DFT results

Compound & Space group & Case & Theory & Result \\
\hline
BaMg2Sb2 & P-3m1 & - & DFT-LDA & theoretical smallest direct gap 1.384 eV \\
SnSi5Ge6 & Cm & Sn_Si^× center (site 4 of 5), 36-atom cell, from the pure elements & PET-OMat-S (machine-learned potential) & defect formation energy 0.21 eV \\